DFT results

Q: What does rev-vdW-DF2 give for the band of the rock of CH3 bonded to N (mixed with the antisymmetric N-C stretch of CH3 bonded to N; torsion of OH bonded to Si; the 2nd highest in wavenumber of 3 such; 8 modes per cell) at the reacting site after the step Zr-O-H* + Hf(NMe2)4 → Zr-O-Hf(NMe2)3* + HNMe2 (earlier: ZrCl4 binds at O-H and loses Cl as HCl, then H2O replaces the grafted group's Cl with OH, releasing HCl (three times)) on α-cristobalite SiO2(101) surface with 4.9 single silanol groups per nm² (A_cell = 1.6 nm²) (remark: not checked against measurements; the product may have lower forms)?
A: The integrated IR absorption intensity per cell, polarised along the surface normal is 12 km/mol.

Task: estimate the PBEsol with a finer k-mesh on r2SCAN+rVV10 geometries result for a polar Pca2_1 ZrO2(001) slab between the (110) faces of two tungsten electrodes shorted together (8 cation planes thick, bcc W strained to fit the film, abrupt single-domain model, polarization counted from cubic fluorite, with 1 O added for each outermost cation at its top interface, at the bottom electrode) (remark: the same calculation in r2SCAN+rVV10 missed its lab check; includes any change in the interface's bonding).
Answer: change in electron barrier height on polarisation reversal (pointing away from the electrode minus towards it) -0.40 eV

Task: estimate the r2SCAN on HSE06 geometries result for Cr(i) in Ge (at the measured lattice, charge +1, spin 5/2, about Td symmetry, nucleus: Ge with 4 Ge at 2.43 to 2.44 Å, 5.01 Å from the atom with the most spin, mean of 4 alike).
Answer: Voronoi spin population of the atom 0.006 electrons

Task: estimate the HSE06 result for an O atom (bonded to 2 Si at 1.64 to 1.66 Å with an angle of 135°; 2.6 Å from the defect's centre; 1.7 Å into the amorphous SiO2 from the interface at the C face (000-1) of 4H-SiC) at an O vacancy (charge 0; 1.7 Å into the amorphous SiO2 from the interface at the C face (000-1) of 4H-SiC) in a stack of 4H-SiC with SiO2 films on its polar faces (model 3) (remark: one small model of the interface).
Answer: IAO-derived net atomic charge q(O) in the ground state -0.89 e